DFT results

| Crystal | Symmetry | Theory | Enthalpy of mixing ΔH_mix from the Pna21 end members HgZnS2 and HgZnSe2 [meV/atom] |
|---|---|---|---|
| ordered Hg0.5Zn0.5Se0.875S0.125 | P1, no. 1 | DFT (LDA) | 1.350 |